First-principles data

compound; symmetry; theory; result
Sc6Zn5; Immm; r2SCAN; "mean Bader basin volume (Sc) 13.5 Å³; mean Bader basin volume (Zn) 27.0 Å³"
TlNiInBr6; P312; r2SCAN+U+rVV10; "mean Bader basin volume (Tl) 32.9 Å³; mean Bader basin volume (Ni) 11.3 Å³; mean Bader basin volume (In) 15.2 Å³; mean Bader basin volume (Br) 36.4 Å³"
Hf₃TaNi₂; Fmm2, No. 42; r2SCAN; "mean Bader basin volume (Hf) 16.1 Å³; mean Bader basin volume (Ta) 21.2 Å³; mean Bader basin volume (Ni) 16.3 Å³"
GeSe; Cmcm; r2SCAN+rVV10; "mean Bader basin volume (Ge) 18.9 Å³; mean Bader basin volume (Se) 26.5 Å³"
Ca₂HfPt₄Si₃; P4̄m2, No. 115; r2SCAN; "mean Bader basin volume (Ca) 13.0 Å³; mean Bader basin volume (Hf) 14.3 Å³; mean Bader basin volume (Pt) 25.2 Å³; mean Bader basin volume (Si) 14.3 Å³"
SrHfCu₄Al₂; P6̄m2, No. 187; r2SCAN; "mean Bader basin volume (Sr) 20.2 Å³; mean Bader basin volume (Hf) 14.2 Å³; mean Bader basin volume (Cu) 20.7 Å³; mean Bader basin volume (Al) 12.2 Å³"
Sr2TeSe; R-3m; r2SCAN+rVV10; "mean Bader basin volume (Sr) 20.1 Å³; mean Bader basin volume (Te) 51.0 Å³; mean Bader basin volume (Se) 43.2 Å³"
NiIrGa; C2/m, No. 12; r2SCAN; "mean Bader basin volume (Ni) 10.7 Å³; mean Bader basin volume (Ir) 17.6 Å³; mean Bader basin volume (Ga) 10.4 Å³"
Li2MnCr2Ti2(PO4)6; P-1; r2SCAN+U; "mean Bader basin volume (Li) 3.5 Å³; mean Bader basin volume (Mn) 11.7 Å³; mean Bader basin volume (Cr) 7.7 Å³; mean Bader basin volume (Ti) 6.6 Å³; mean Bader basin volume (P) 2.8 Å³; mean Bader basin volume (O) 15.5 Å³"
rubidium manganese tribromide; P6₃/mmc, No. 194; r2SCAN+U+rVV10; "mean Bader basin volume (Rb) 30.0 Å³; mean Bader basin volume (Mn) 11.8 Å³; mean Bader basin volume (Br) 37.0 Å³"
K₃Ce₃US₈; R3̄m, No. 166; r2SCAN+rVV10; "mean Bader basin volume (K) 21.8 Å³; mean Bader basin volume (Ce) 20.8 Å³; mean Bader basin volume (U) 19.8 Å³; mean Bader basin volume (S) 35.3 Å³"
HfCr₂Al₅; I4/mmm, No. 139; r2SCAN; "mean Bader basin volume (Hf) 17.1 Å³; mean Bader basin volume (Cr) 15.4 Å³; mean Bader basin volume (Al) 15.5 Å³"
SrPdPtSn; R3m, No. 160; r2SCAN; "mean Bader basin volume (Sr) 20.0 Å³; mean Bader basin volume (Pd) 24.1 Å³; mean Bader basin volume (Pt) 28.0 Å³; mean Bader basin volume (Sn) 23.9 Å³"
LiSc5S8; F-43m; r2SCAN; "mean Bader basin volume (Li) 3.8 Å³; mean Bader basin volume (Sc) 10.5 Å³; mean Bader basin volume (S) 31.0 Å³"
TiMnPtGa; F-43m; r2SCAN; "mean Bader basin volume (Ti) 9.9 Å³; mean Bader basin volume (Mn) 12.9 Å³; mean Bader basin volume (Pt) 22.3 Å³; mean Bader basin volume (Ga) 13.7 Å³"
IrTe₂Cl; R3m, No. 160; r2SCAN+rVV10; "mean Bader basin volume (Ir) 21.1 Å³; mean Bader basin volume (Te) 28.1 Å³; mean Bader basin volume (Cl) 34.2 Å³"